DFT results

[r²SCAN+rVV10] Ruddlesden-Popper Ca3Ti2O7, stress-free (remark: not checked against measurements): energy relative to 2 perovskite CaTiO3 + 1 rock-salt CaO = 139.4 meV per formula unit